| compound | symmetry | system | functional | remark | result |
|---|---|---|---|---|---|
| TlInBi2S4 | R-3m, No. 166 | 1 + 1 superlattice | AM05 | - | volume 26.2 A^3/atom |
| Ru5Al3 | P-6m2, No. 187 | - | PET-OMAD-S (machine-learned potential) | - | incompressibility 176 GPa |
| MAX-phase niobium gallium carbide | - | +1.5% biaxial strain in the (0001) plane, other dimensions held | HSE06 | without LO-TO splitting | top zone-centre optical mode 642 1/cm |
| MgAg2Cu | I4/mmm, No. 139 | +2.4% biaxial strain in the (110) plane | EAM (force field) | - | volume 17.5 A^3/atom |
| wurtzite InSb | P63mc | +5.4% shear strain between [1-100] and [0001] | PBEsol | - | elastic strain energy 5.071 meV atom⁻¹; shear component of the stress tensor 0.877 GPa |
| ordered CGe0.5Si2.5 | Pmm2, No. 25 | - | HSE06 | - | volume 15.1 A^3/atom |
| TaCu | Cmcm, No. 63 | - | HSE06 | - | volume 15.0 A^3/atom |
| Ag2Ga2S3Te | C2 | +0.75% biaxial strain in the (010) plane | HSE06 | - | volume 23.9 A^3/atom |